Task: estimate the rev-vdW-DF2//r²SCAN+rVV10 result for the reaction O(surface) + 2 HCl(g) → 2 Cl(surface) + H2O(g) on initially bare anatase TiO2(101), after replacing 5.2 O per nm² by 2 Cl each (1.16 nm² cell) (remark: not checked against measurements).
Answer: mean reaction energy (from zero up to this coverage) -0.60 eV and mean reaction energy (from 3.4 per nm² up to this coverage) -0.25 eV

Q: What does r²SCAN ΔSCF on r²SCAN+rVV10 geometries give for a surface Hf atom (bonded to 6 O, and to N of the adsorbate; 1.8 Å below the adsorbate-free surface's top heavy atom) beside intact adsorbed HNMe2 on hydroxyl-covered monoclinic HfO2(-111) with OH densities of 2.3 nm⁻² (terminal) and 2.3 nm⁻² (bridging) (adsorption density 0.76 nm⁻²) (remark: its lab check passed, but had no case like this; less sure for a transition metal in a compound)?
A: The core-level Hf 4f7/2 binding-energy shift (relative to the substrate's own line) is 0.13 eV, the initial-state part of the Hf 4f7/2 shift (relative to the substrate's own line) is 0.10 eV and the final-state (screening) part of the Hf 4f7/2 shift (relative to the substrate's own line) is 0.03 eV.

Q: What does HSE06+rVV10 on r²SCAN+rVV10 geometries give for one Pt atom on free-standing monolayer 1H-MoS2 with one Mo vacancy (remark: the same calculation in r2SCAN+rVV10 missed its lab check)?
A: The binding energy (at its deepest site, against the free atom, positive if bound) is 9.00 eV, the energy relative to the free atom (at the transition state for passing through) is -7.97 eV, the energy relative to an adatom on the pristine sheet (at its deepest site) is -6.11 eV and the energy relative to an adatom on the pristine sheet (at the transition state for passing through) is -5.09 eV.

Task: estimate the DFT-r2SCAN result for the L12 Al3Sc(111) / 7 atomic planes of Ta-terminated rock-salt TaN(111) / L12 Al3Sc(111) junction (layers named in order from the bottom, domain matching 4:13:4 in surface cells, strain within 2.1%, close-packed rows offset in azimuth by 14° then 14° relative to the preceding layer, one lead twinned relative to the other) (remark: this method missed its lab check; an idealized interface).
Answer: work of adhesion (between the TaN and the upper Al3Sc) 3.56 J/m²

Q: What does DFT-r2SCAN give for F on O's site next to N on O's site in rutile GeO2 [P42/mnm] (in its lowest form at each charge) (remark: not checked against measurements)?
A: The relaxation volume (charge +1, Fermi level at the valence band top) is 3.7 Å³ and the relaxation volume (charge +1, Fermi level at the conduction band bottom) is 11.9 Å³.

Task: estimate the PBEsol + Boltzmann transport with a constant mean free path result for cubic Laves phase SrPt2 (after r2SCAN structural relaxation) (remark: the same calculation in r2SCAN missed its lab check; the mean Hall coefficient's sign depends on the scattering that is assumed).
Answer: ordinary weak-field Hall coefficient at 295 K (negative if electron-like) -1.60 ×10⁻¹⁰ m³/C

Q: What does r²SCAN+rVV10 give for the 180° domain wall on (10-10) in wurtzite Al0.741Ca0.130Si0.130N (the zigzag inversion boundary IDB*, one random arrangement of 216 sites) (remark: not checked against measurements)?
A: The wall energy is 163 mJ/m² and the mean barrier for the wall to move one step, held flat is 599 mJ/m².

Task: estimate the HISS result for an O vacancy with Mg in place of Hf beside it near the interface of amorphous HfO2 on amorphous In2O3 (0.0 Å into the amorphous HfO2 from interface 1) (remark: one site in one model; a metastable level in HSE06; the same calculation in HSE06 missed its lab check).
Answer: transition level above valence band of amorphous In2O3 (+2/+1) 2.22 eV and transition level above valence band of amorphous In2O3 (+1/0) 1.60 eV

Q: What does r²SCAN (VASP) give for Zr substituting for Ge at an intrinsic stacking fault (ISF) on (111) in Ge [Fd-3m] (0 charge state, referenced to the corresponding site in the bulk) (remark: not checked against measurements; a lower structure may be missing)?
A: The site energy (0.4 Å from the fault's middle, in hexagonal stacking) is -0.437 eV, the site energy (2.9 Å from the fault's middle, in hexagonal stacking) is -0.107 eV, the site energy (3.7 Å from the fault's middle, in cubic stacking) is -0.455 eV and the site energy (10.3 Å from the fault's middle, in cubic stacking) is -0.001 eV.

Task: estimate the r²SCAN molecular dynamics result for one impact of a neutral 50 eV Ar atom on clean (100) surface of silicon with buckled dimers in a p(2×2) arrangement (incident at 55° from the normal, on a line that passes 0.80 Å from Si at the top and 1.31 Å from Si 1.4 Å below the top, slab at 0 K, depths below the host's highest atom, negative above it) (remark: one trajectory, not a mean).
Answer: kinetic energy of the slab (at 0.8 fs) 0.00 eV, kinetic energy of the slab (at 5 fs) 0.00 eV, kinetic energy of the slab (at 9.2 fs) 0.01 eV, kinetic energy of the slab (at 13.5 fs) 0.13 eV, kinetic energy of the slab (at 18 fs) 2.95 eV and kinetic energy of the slab (at 19 fs) 5.38 eV

Q: What does HSE06 on r²SCAN geometries give for an O atom (bonded to 2 Ga and 1 Zn; 2.74 Å from the defect) at interstitial H (charge -1; as H on metal; nearest metals Zn at 1.7 Å, Zn at 1.8 Å, Zn at 2.9 Å, In at 3.0 Å and Ga at 3.6 Å) in a-InGaZnO4 (low density, 5.24 g/cc) (remark: such values missed their lab check; a learned potential made the glass; usually not the lowest form at this charge; includes a lasting rearrangement of the glass)?
A: The quadrupole coupling C_Q of ¹⁷O is 5.91 MHz.

Task: estimate the DFT-r2SCAN result for an O atom (bonded to 3 In; 3.97 Å from the defect) at an O vacancy holding two H (charge +2; as one H on metal and a hydroxyl; the missing O was bonded to 1 In, 1 Ga and 2 Zn; nearest metals In at 1.8 Å, Zn at 2.0 Å, Zn at 2.2 Å, Ga at 2.4 Å and Zn at 3.6 Å) in a-In–Ga–Zn–O with cation ratio In:Ga:Zn = 2:1:1 (remark: not checked against measurements; a learned potential made the glass; without the cell's charged background, about 0.2 eV higher per unit of positive charge; with the core hole its sign may differ).
Answer: initial-state O 1s binding-energy shift (relative to its element's mean in the defect-free film) -0.33 eV and initial-state O 1s binding-energy shift (relative to the same atom without the defect) 0.00 eV

Q: What does r²SCAN+rVV10 give for Pca2_1 HfO2:W with 6.25% W and 3.12% charge-compensating vacancies, both on the cation sublattice (no applied stress, Hf29W2O64 quasirandom supercell (one configuration), homogeneous reversal via polar-spacer layer interchange) (remark: not checked against measurements)?
A: The switching barrier is 79.1 meV per formula unit, the energy of the reversed state relative to the start, with the dopants left in place is 7.5 meV per formula unit and the spontaneous polarization (half the charge switched along c) is 56.0 μC/cm².

Task: estimate the rev-vdW-DF2//r²SCAN+rVV10 result for the removal of one surface atom as H2O(g) on otherwise clean, siloxane-terminated (0001) surface of α-quartz SiO2 at an adsorbed HBr coverage of 4.9 nm⁻² (in-plane supercell area: 1.44 nm2) (remark: not checked against measurements; a rebuilt layer, which a real surface needn't reach; an upper bound).
Answer: removal energy (at the easiest site found, with any ligands taken from the surface) 0.86 eV

Q: What does DFT-HSE06 give for interstitial H near the interface of amorphous HfO2 on amorphous SiO2 (5.5 Å into the amorphous HfO2 from interface 2, bonded to 1 O at charge +2, bonded to 3 Hf at charge -1) (remark: one site in one model; a metastable level; the H stays a proton, with its electrons on the stack's own atoms; this method missed its lab check; includes rebonding)?
A: The vertical level above valence band of amorphous HfO2 (charge -1 to 0) is 0.10 eV, the relaxation energy after the vertical transition (charge -1 to 0) is 2.62 eV and the mass-weighted displacement ΔQ between the charge states (0/-1) is 15.8 amu^½ Å.

Q: What does DFT-r2SCAN give for an In atom (bonded to 6 O; 3.70 Å from the defect) at interstitial H (charge -1; as H on metal; nearest metals In at 1.8 Å, Ga at 1.9 Å, In at 2.8 Å, In at 3.0 Å and In at 3.2 Å) in a-In–Ga–Zn–O with cation ratio In:Ga:Zn = 3:1:1 (remark: not checked against measurements; a learned potential made the glass; usually not the lowest form at this charge; without the cell's charged background, about 0.2 eV higher per unit of positive charge; with the core hole its sign may differ)?
A: The initial-state In 1s binding-energy shift (relative to its element's mean in the defect-free film) is -0.43 eV and the initial-state In 1s binding-energy shift (relative to the same atom without the defect) is -0.11 eV.

Q: What does rev-vdW-DF2 give for a coherent epitaxial Ir film on Ag(100) (remark: the same calculation in r2SCAN+rVV10 missed its lab check on wetting)?
A: The energy per atom to add monolayer 1 from the unstrained bulk metal (negative if it wets) is 2.02 eV, the energy per atom to add monolayer 2 from the unstrained bulk metal is -0.35 eV, the energy per atom to add monolayer 3 from the unstrained bulk metal is 0.24 eV, the change in surface energy from the first monolayer, against the bulk metal is 3.84 J/m², the binding energy per atom of the first monolayer against free atoms (positive if bound) is 5.69 eV and the energy per atom to bury the first monolayer under the substrate's top layer is -0.71 eV.

Q: What does ωB97M-V/SMD//B3LYP-D4 give for the aqueous cleavage of the Si-O bond of Si(OH)-O at a corner of the cage Si4O6, whose other corners bear H (a cluster model of SiO2) by HF (3 further explicit waters, etchant at 1 mol/L, associative path) (remark: this method missed its lab check; in ωB97M-V/SMD it lies below a neighboring minimum, so is no barrier from that side)?
A: The Gibbs energy of the second transition state relative to the separated reactants (Si-O breaks and H transfer, 25 °C) is 22.9 kJ/mol.

Q: What does DFT-r2SCAN give for an O atom (neighbours In at 2.18 Å (which has 6 O), Zn at 2.18 Å (4 O), Zn at 2.20 Å (5 O), In at 2.31 Å (5 O), In at 2.34 Å (6 O); H at 2.30 Å; 2.3 Å from the defect) at interstitial H (charge 0; as H on metal; nearest metals Zn at 1.7 Å, Zn at 2.2 Å, Zn at 2.6 Å, In at 2.6 Å and Zn at 2.6 Å) in non-crystalline In-Zn oxide of metal composition In:Zn = 1:5 (remark: a learned potential made the glass; this form is never the stable one in HSE06)?
A: The net s spin on the atom (in its PAW sphere) is 0.006 electrons and the net p spin on the atom (in its PAW sphere) is 0.117 electrons.

Task: estimate the r²SCAN+rVV10 on rescaled r²SCAN geometries result for fluorine in an interstitial position (F_i) in WN [Pm-3m] (lowest-energy site, F kicks out N and occupies its site, F coordinated by 4 W and 1 N, host N displaced off-lattice, F referenced to HF with H2 as by-product) (remark: not checked against measurements; the lowest interstitial has a host atom off its site, which may take a high barrier to reach; in the undisturbed crystal it would dissolve less, bind to vacancies much more strongly and perhaps move faster).
Answer: solution energy (without zero-point energy) 1.56 eV and solution energy (with zero-point energy from r2SCAN) 1.51 eV

Q: What does RPBE ΔSCF on r²SCAN+rVV10 geometries give for a surface Ni atom (bonded to 5 Si, and to W of the adsorbate; 0.1 Å below the adsorbate-free surface's top heavy atom) beside reacted WCl6 (split into Cl4W (on Ni and Si) and 2 × Cl (on Si)) on bare NiSi(010), in the setting Pnma, whose b is the shortest axis (coverage 0.89 per nm²) (remark: its lab check passed, but had no case like this; the thin slab distorts; the surface is metastable, as it has a lower form; its calibration, in a metal, may not carry over; other products may be lower)?
A: The core-level Ni 2p3/2 binding energy (from the Fermi level, calibrated to one measured line) is 853.19 eV.

Task: estimate the scalar-relativistic r²SCAN result for an isolated neutral S–Pd atom pair (lowest-lying electronic state obtained).
Answer: highest occupied orbital energy (1.2 Å apart) -5.27 eV, highest occupied orbital energy (1.3 Å apart) -5.43 eV, highest occupied orbital energy (1.4 Å apart) -5.52 eV, highest occupied orbital energy (1.5 Å apart) -5.57 eV, highest occupied orbital energy (1.6 Å apart) -5.59 eV and highest occupied orbital energy (1.8 Å apart) -5.58 eV

Task: estimate the rev-vdW-DF2 result for Ru(cyclo[CCHCHCHCH]) adsorbed on Ru(0001).
Answer: shortest bond from adsorbate Ru to surface Ru 2.39 Å, shortest bond from adsorbate C to surface Ru 2.09 Å, Ru-C bond length within the adsorbate 2.05 Å and longest C-C bond length within the adsorbate 1.48 Å

Q: What does DFT-HSE06 give for a substitutional mercury impurity at the gallium site (Hg_Ga) in beta-Ga2O3 (Ga sublattice position coordinated by 6 O atoms, mean separation 2.00 Å, total spin magnetization 1 μB (charge state 0), 0 μB (charge state -1))?
A: The mass-weighted displacement ΔQ between the charge states (0/-1) is 3.15 amu^½ Å and the largest displacement of an atom between the charge states (0/-1) is 0.19 Å.

Q: What does DFT-r2SCAN give for Y,Ce-codoped polar orthorhombic (Pca2_1) ZrO2 with Y on 6.25% and Ce on 3.12% of the cation sites and compensating vacancies on 1.56% of the O sites (zero stress, one Zr29Y2CeO63 SQS supercell, best unconstrained minimum-energy path found for switching 32 f.u.) (remark: not checked against measurements)?
A: The switching barrier is 26.7 meV per formula unit.

Q: What does RPBE + Boltzmann transport give for MgIn [P4/mmm] (remark: the same calculation in r2SCAN missed its lab check)?
A: The phonon-limited resistivity at 373 K (along a) is 7.26 μΩ cm, the phonon-limited resistivity at 373 K (along c) is 9.08 μΩ cm and the phonon-limited resistivity at 373 K (averaged over directions) is 7.78 μΩ cm.

Task: estimate the DFT-r2SCAN result for interstitial H near the interface of Al2O3 on 4H-SiC(0001) (3.7 Å into the amorphous Al2O3 from interface 1, the Si face, (0001), of 4H-SiC against Al2O3, bonded to 1 O at charge +1, bonded to 2 Al at charge -1, Fermi level at the VBM of 4H-SiC, against H2 molecules) (remark: one site in one model; its depth differs with its charge; not checked against measurements).
Answer: formation energy (charge +1) -1.19 eV and formation energy (charge -1) 2.33 eV

Q: What does PBEsol on r²SCAN+rVV10 geometries give for Al in place of Zr paired with a vacancy of O at the 180° domain wall on (010) in polar orthorhombic (Pca21) ZrO2 (with the tetragonal pattern reversed and the polar layers in register, which is locally Pbca, charge +1, defect at (0, 0, 0) and (0.25, -0.25, 0.25) of the non-polar parent's cell, 3-fold O site, one defect per 54 Å² of wall, wall moving with oxygen crossing the cation plane) (remark: not checked against measurements; a lower path may be missing; uncorrected for its images' field, which can attract the wall)?
A: The barrier for the wall to step through the defect (easier direction) is 0.761 eV, the barrier for the wall to step through the defect (harder direction) is 0.872 eV, the highest overall climb for the wall to pass the defect (easier direction) is 0.888 eV and the highest overall climb for the wall to pass the defect (harder direction) is 0.888 eV.

Task: estimate the ωB97M-V/SMD//B3LYP-D4 result for aqueous H2O2 oxidation of the Si-Ge bond in a Si(OSiH3)(GeH3)2-GeH3 cluster representing SiGe with a native oxide layer (with 3 extra water molecules treated explicitly, 1 mol L⁻¹ etchant, oxidation via a multistep mechanism) (remark: this method missed its lab check; the change with temperature is unreliable; ωB97M-V's barriers for Ge and SiGe are far above those from measured etch rates).
Answer: Gibbs energy barrier at 80 °C (largest rise from the reactants or any minimum reached first) 115.2 kJ/mol and log10 of the Eyring rate per bond in s⁻¹ (80 °C, 1 mol/L of etchant) -4.2

Q: What does rev-vdW-DF2//r²SCAN+rVV10 give for the reaction Al* + CO(g) → Al(CO)* at a top Al atom (originally bonded to 4 F and 2 O) on a-AlOF (on a reconstructed surface, cell area 1.39 nm²) (remark: not checked against measurements; a state may be metastable; one site of one small amorphous model)?
A: The reaction energy of the ligand's uptake is 0.01 eV.

Task: estimate the transition-state theory on r²SCAN+rVV10 (no better than guessing on published processes) result for the initial uptake of MoF6 with no inhibitor on bare Mo(110) surface against an AlN(0001) surface with mixed NH2/NH3 termination, three NH2 for every NH3 on the top Al atoms (precursor pressure at the surface 10 Pa) (remark: this method missed its lab check on sticking probabilities; first steps on ideal surfaces, not a film's selectivity; this approach missed its lab check on selectivity; uptake on AlN may be too low; uptake on Mo(110) may be too high).
Answer: log10 of the uptake rate on Mo(110) over that on AlN (250 °C) 4.5, log10 of the uptake rate on Mo(110) over that on AlN (400 °C) 4.5 and log10 of the uptake rate on Mo(110) over that on AlN (550 °C) 4.5

Q: What does r²SCAN+rVV10 give for the reaction Si-Si + HCl → Si-Cl + H-Si of one molecule with one Si-Si bond in hydrogenated amorphous silicon carbide (SiC:H) with 42% H (modelled as Si40C44H60) (at one 2.4 Å bond picked as typical, with the attacked Si bonded to 1 H, 1 C and 2 Si, and the leaving Si to 3 C and 1 Si at angles of 89°, 111° and 119° to the bond, with the molecule beside it, before it reacts) (remark: the glass is a bond-switching model)?
A: The Bader charge of the attacked Si is 1.10 e, the Bader charge of the leaving Si is 2.21 e, the Bader charge of the molecule's Cl is -0.44 e and the Bader charge of the transferred H is 0.35 e.